{"formula": "orthorhombic ZrO2", "sg": "Pca2_1", "case": "(100) facet, film thickness 5.3 Å", "xc": "DFT-PBEsol", "remark": "doubtful: a label or description may not fit the structure that was computed", "average distance from each atom to its closest neighbor [Å]": 2.003, "slab thickness d between the centres of the outermost atoms [Å]": 4.496, "minimum distance between any two atoms [Å]": 1.999}